Calculated properties

scalar-relativistic Hartree-Fock gives an isolated neutral Fe–Re atom pair (lowest electronic state found, relative to the separated-atom limit) (remark: not checked against measurements; lacks spin-orbit coupling, which matters here) an energy relative to the separated atoms at R = 1 Å of 136.6 eV, an energy relative to the separated atoms at R = 1.1 Å of 83.61 eV, an energy relative to the separated atoms at R = 1.2 Å of 52.69 eV, an energy relative to the separated atoms at R = 1.3 Å of 34.63 eV, an energy relative to the separated atoms at R = 1.4 Å of 24.11 eV and an energy relative to the separated atoms at R = 1.5 Å of 17.64 eV.
scalar-relativistic PBE0 gives an isolated neutral Ti–Zr atom pair (lowest electronic state found, relative to the separated-atom limit) (remark: not checked against measurements) an energy relative to the separated atoms at R = 0.25 Å of 9222.7 eV, an energy relative to the separated atoms at R = 0.3 Å of 6106.8 eV, an energy relative to the separated atoms at R = 0.35 Å of 4165.9 eV, an energy relative to the separated atoms at R = 0.4 Å of 2867.7 eV, an energy relative to the separated atoms at R = 0.45 Å of 2049.4 eV and an energy relative to the separated atoms at R = 0.5 Å of 1509.2 eV.